Calculated properties

Q: What does GGA-PBEsol give for ZrNb3Si4 (space group Pm)?
A: The mean Nb-site bond distance (CN = 7) is 2.659 Å.

Q: What does GGA-PBE give for Nb3VB4 (space group Pm)?
A: The mean Nb-site bond distance (CN = 7) is 2.416 Å.

Task: estimate the GGA-PBEsol result for NbTi3Si4 (space group Pm).
Answer: mean Nb-site bond distance (CN = 7) 2.631 Å

Task: estimate the LDA result for ZrNbO4 (space group P2_1).
Answer: mean Nb-site bond distance (CN = 7) 2.086 Å